formula  symmetry  theory  result
tetragonal Ba2ZnSe2F2  P-4m2, no. 115  r²SCAN  electron eff. mass (ab plane) 0.27 m_0; c-axis electron effective mass 0.74 m_0
monoclinic RbTlPbO3  P21/m, no. 11  r²SCAN  electron effective mass along b 0.38 m_0; effective electron mass at 15° to the [101] direction 0.63 m_0; effective electron mass at 2° to the [10−1] direction 1.1 m_0
orthorhombic PbBiO2I  Cmcm, no. 63  r²SCAN  c-axis electron effective mass 0.23 m_0; effective mass of electrons along the crystallographic a axis 0.31 m_0; electron effective mass along b 0.76 m_0
RbCeAlS4  P21/m  r²SCAN+rVV10  effective mass of electrons along the crystallographic a axis 20 m_0; electron effective mass along b 38 m_0
monoclinic Cs4CuP2Cl12  C2/m, no. 12  r²SCAN+rVV10  effective electron mass at 5° to the [101] direction 4.5 m_0; electron effective mass along b 5.2 m_0
triclinic RbV2MoO8  P-1, no. 2  r²SCAN+U  electron effective mass me* at 6° from a 0.81 m_0; electron effective mass at 6° from the normal to the ac plane 5.0 m_0; electron m* at 2° relative to the a–b plane normal 30 m_0
tetragonal PbO  I4/m, no. 87  r²SCAN+rVV10  electron eff. mass (ab plane) 0.40 m_0; c-axis electron effective mass 0.38 m_0
Ba13Sn8Si6P22  I-42m  r²SCAN+rVV10  electron eff. mass (ab plane) 0.97 m_0; c-axis electron effective mass 0.69 m_0
Tl4SmY3S8  R-3m  r²SCAN+rVV10  electron eff. mass (ab plane) 1.2 m_0; c-axis electron effective mass 0.68 m_0
monoclinic DyBiBr6  C2, no. 5  r²SCAN+rVV10  effective electron mass at 2° to the [101] direction 1.1 m_0; electron effective mass along b 3.1 m_0; effective electron mass at 5° to the [10−1] direction 4.9 m_0
tetragonal TbHoO2Br2  P4mm, no. 99  r²SCAN+rVV10  electron eff. mass (ab plane) 0.47 m_0; c-axis electron effective mass 1.1 m_0
FrCuCl3  C2/c  r²SCAN+rVV10  effective electron mass at 13° to the [101] direction 3.0 m_0; effective electron mass at 23° to the [10−1] direction 22 m_0